Calculated properties

According to optB86b-vdW, a W-on-vanadium substitution ($\mathrm{W_{V}}$) (site 1 of 3) in titanium tantalum vanadium carbide TiTa$_{2}$V$_{3}$C$_{3}$ [No. 156] (1 out of 12) has a density of electronic states g(E) within roughly 0.4 eV on either side of the Fermi level of 0.635 states/eV per atom.